InTe-II by DFT (PBEsol) (remark: without LO-TO splitting) → ω_max(Γ) 90 cm^-1